First-principles data

When gaseous CF3C(O)CCOH is calculated with PBE0-D3(BJ), the d$_{max}$(C-F) is 1.34 Å.